r2SCAN predicts that the recoil ejection of SiO(CH3) from the surface of OCH3-functionalized α-cristobalite SiO2(101) at 4.9 nm⁻² (kick along the outward normal to the group SiO(CH3) as a whole, which has 3 Si-O bonds to the surface and whose Si lies 3.33 Å below the highest atom, 1.63 nm² cell at 0 K) has a ⟨d(Si-O)⟩ to the surface before the kick of 1.62 angstrom, a Si–O distance inside the group before the recoil kick of 1.61 angstrom, a C–O distance inside the group before the recoil kick of 1.43 angstrom, a mean carbon-hydrogen bond length within the group before the kick of 1.09 angstrom, a Q_Bader(group) before recoil of 2.44 e and a q_Bader of the kicked Si (before the kick) of 3.23 e.